Calculated properties

the gas-phase reaction CoCp2 + Si(OCH3)(OSiH3)3 → Co(CH3O)Cp + Si(OSiH3)3(cyclo[CHCHCHCHCH]) (second reactant: a molecular model of a methoxy group; surface modeled: silica) was studied in PBE0-D3(BJ)//ωB97X-D3(BJ) (remark: not checked against measurements; another of the model's groups binds in the highest saddle, which may lie too low; spin-contaminated), where its transition-state enthalpy at 298 K relative to the separated reactants, doublet path, step 2 of 2 equals 188.7 kJ/mol.

the gas-phase protolysis Sc(Me-amd)Cp2 + HCl → ScCp2Cl + HMe-amd (HMe-amd: N,N'-dimethylacetamidine, Me-amd: N,N'-dimethylacetamidinate) was studied in PW6B95-D3(BJ)//ωB97X-D3(BJ) (remark: the same calculation in ωB97M-V missed its lab check on activation energies), where its H(TS) − ΣH(isolated starting reactants) at 298 K for step 2 of 2 on the singlet path equals -15.2 kJ/mol.

the gas-phase reaction Ru(C2H5)Cp(CO)2 + Si(NH2)(OSiH3)3 → Ru(NHSi(OSiH3)3)Cp(CO)2 + C2H6 (second reactant: a molecular model of an amino group on oxide; surface modeled: silicon oxynitride) was studied in r2SCAN-D4//ωB97X-D3(BJ) (remark: not checked against measurements), where its H(TS) − ΣH(isolated starting reactants) at 298 K for step 2 of 3 on the singlet path equals 83.0 kJ/mol.

Within r2SCAN-D4//ωB97X-D3(BJ), the bimolecular gas-phase exchange ZrF₄ + SiH₂Cl₂ → ZrHF₃ + SiHCl₂F (remark: not checked against measurements) is found to have a H(TS) − ΣH(isolated starting reactants) at 298 K for step 2 of 2 on the singlet path of 63.2 kJ/mol.

the gas-phase oxidative addition IrCl3 + SiH2Cl2 → IrH(SiHCl2)Cl3 was studied in PW6B95-D3(BJ)//ωB97X-D3(BJ) (remark: the same calculation in ωB97M-V missed its lab check on activation energies; strong spin-orbit coupling is left out), where its enthalpy of the transition state at 298 K relative to the separated reactants for step 2 of 2 on the triplet pathway equals -66.1 kJ/mol.

Within PBE0-D3(BJ)//ωB97X-D3(BJ), the bimolecular gas-phase exchange WO₂Cl₂ + AlH(CH₃)₂ → WH(O)₂Cl + Al(CH₃)₂Cl (remark: not checked against measurements) is found to have a H(TS) − ΣH(isolated starting reactants) at 298 K for step 2 of 2 on the singlet path of -78.0 kJ/mol.

Within ωB97M-V//ωB97X-D3(BJ), the bimolecular gas-phase exchange Hf(CH₃O)₄ + SiH₂Cl₂ → Hf(CH₃O)₃Cl + SiH₂ClOCH₃ (remark: not checked against measurements) is found to have a H(TS) − ΣH(isolated starting reactants) at 298 K for step 2 of 2 on the singlet path of -28.2 kJ/mol.

the gas-phase conversion of RhF₆ to Rh(HCOO)F₅ via protonolysis by HCOOH with release of HF was studied in PW6B95-D3(BJ)//ωB97X-D3(BJ) (remark: the same calculation in ωB97M-V missed its lab check on activation energies), where its H(TS) − H(separated reactants) at 298 K, quartet path, step 2 of 3 equals 56.7 kJ/mol.

Within PBE0-D3(BJ)//ωB97X-D3(BJ), the gas-phase ligand exchange Cu(hfac)(vtms) + BH3 → CuH(vtms) + BH2OC(CF3)(CHC(CF3)(O)) (hfac: hexafluoroacetylacetonate, vtms: vinyltrimethylsilane, SiC5H12) (remark: not checked against measurements) is found to have a H(TS) − ΣH(isolated starting reactants) at 298 K for step 2 of 2 on the singlet path of -64.0 kJ/mol.

Within CCSD(T)//ωB97X-D3(BJ), the gas-phase conversion of Ta(OH)₂Br₃ to Ta(OH)₃Br₂ via protonolysis by H₂O with release of HBr (remark: the same calculation in ωB97M-V missed its lab check on activation energies; a lower saddle may exist; its basis overbinds saddles with such heavy atoms, so the barrier is probably too low) is found to have a H(TS) − ΣH(isolated starting reactants) at 298 K for step 1 of 2 on the singlet path of -6.3 kJ/mol.

Within PBE0-D3(BJ)//ωB97X-D3(BJ), the bimolecular gas-phase exchange IrCl(CO)₃ + Si₂H₆ → IrH(CO)₃ + SiH₃SiH₂Cl (remark: not checked against measurements) is found to have a H(TS) − ΣH(isolated starting reactants) at 298 K for step 2 of 2 on the singlet path of 27.6 kJ/mol.

the gas-phase oxidative addition Ru(chd)(CO)2 + PH3 → RuH(PH2)(chd)(CO)2 (chd: 1,3-cyclohexadiene) was studied in r2SCAN-D4//ωB97X-D3(BJ) (remark: the same calculation in ωB97M-V missed its lab check on activation energies), where its H(TS) − ΣH(isolated starting reactants) at 298 K for step 2 of 2 on the singlet path equals -55.4 kJ/mol.

the gas-phase reaction Hf(CH3O)(MeCp)2(CH3) + cyclo[OSiH2OSiH2OSiH2] → Hf(OSiH2OSiH2OSiH2CH3)(CH3O)(MeCp)2 (second reactant: a molecular model of a siloxane ring of three Si; surface modeled: silica) was studied in PBE0-D3(BJ)//ωB97X-D3(BJ) (remark: not checked against measurements; part of the path wasn't followed, so the barrier may be higher), where its ΔH‡(298 K) from separated reactants on the singlet surface equals 83.0 kJ/mol.

Within r2SCAN-D4//ωB97X-D3(BJ), the bimolecular gas-phase exchange SnCl₄ + BBr₃ → SnBrCl₃ + BBr₂Cl (remark: not checked against measurements; part of the path wasn't followed, so the barrier may be higher) is found to have a ΔH‡(298 K) from separated reactants on the singlet surface of 44.5 kJ/mol.

Within ωB97M-V//ωB97X-D3(BJ), the bimolecular gas-phase exchange NbI₅ + BCl₃ → NbClI₄ + BCl₂I (remark: not checked against measurements) is found to have a H(TS) − ΣH(isolated starting reactants) at 298 K for step 1 of 2 on the singlet path of 6.3 kJ/mol.

Within PW6B95-D3(BJ)//ωB97X-D3(BJ), the bimolecular gas-phase exchange TaH(CH₃)₂Cl₂ + AlH₃ → TaH₂(CH₃)Cl₂ + AlH₂(CH₃) (remark: not checked against measurements) is found to have a H(TS) − ΣH(isolated starting reactants) at 298 K for step 2 of 2 on the singlet path of -45.0 kJ/mol.